We ran DFT (r2SCAN) on Si3P2 (P3m1) and found that its ρ is 2.29 g/cm3, its energy relative to competing phases is 42 meV/atom and its cohesive energy is 4.26 eV/atom.
When KHgSn (P63/mmc) is calculated with r2SCAN+rVV10, the ρ is 5.95 g/cm3, the energy relative to competing phases is 124 meV/atom, the cohesive energy is 1.91 eV/atom and the total DOS at the Fermi energy is 0.43 per eV per atom.